* Ba₃Au (Cmcm), neutral H interstitial, in the gold-rich limit, using a cell of 24 atoms: MS-B86bl (remark: doubtful: it includes the strain energy of another functional's geometry) E_form -0.65 eV
* Zr₃O (P6₃22), Pb replacing Zr, 1/18 substitution: r2SCAN DOS near EF (about ±0.4 eV) 0.630 states/eV per atom
* BaPtTe (P6₃/mmc), (112̄0)-oriented surface, 6.9 Å thick: r2SCAN electron affinity χ 2.97 eV
* BaUO4 (Pbcm), Pb substituting for Ba, 1 in 4: SCAN (remark: doubtful: it includes the strain energy of another functional's geometry) energy of substitution 4.89 eV
* L21 MnCo₂Al: LDA DOS near EF (about ±0.4 eV) 0.794 states/eV per atom, spin polarization near the Fermi level 68.38 %, largest single-site spin moment (m_max) 2.544 μ_B
* Fr₂HgF₂Cl₂ (I4/mmm): r²SCAN+rVV10+SOC electron effective mass 0.52 m0
* NdIrP (I4₁md): r2SCAN total magnetic moment per atom 1.04 Bohr magnetons per atom
* FrRbSb₃ (Fmmm), P replacing Sb (site 1 of 2), 1/18 substitution: HSE06 energy of substitution 0.16 eV
* YZn₄Ga₂ (Cmmm), (100)-oriented surface, 10.1 Å thick: PBEsol E_surf 1.25 J m⁻²
* In₂AlN₂P (Imm2), (010)-oriented surface, 10.0 Å thick: LDA DOS near EF (about ±0.2 eV) 0.112 states/eV per atom
* CaRh₂GaGe (I4mm), (100)-oriented surface, 4.2 Å thick: PBEsol DOS near EF (about ±0.2 eV) 0.714 states/eV per atom
* CsReCl6 (R-3): r2SCAN DOS near EF (about ±0.2 eV) 0.574 states/eV per atom, spin polarization near the Fermi level 100 %, largest single-site spin moment (m_max) 1.410 μ_B